Computed values

Crystal	Space group	Method	Largest atomic moment [μB]	Magnetisation [T]	Size of the spin polarisation at Fermi level [%]	Lead of parallel spins over the best other order [meV per magnetic atom]
vanadium molybdenum manganese boride V2MoMnB4	No. 25	r²SCAN	2.50	0.00	0.00	-19